DFT results

HfO2 in Pa-3, cubic; r2SCAN meta-GGA; bulk modulus K: 256 GPa; vs observed: HfO2 (PbCl2 type, Pnma): bulk modulus = 340 GPa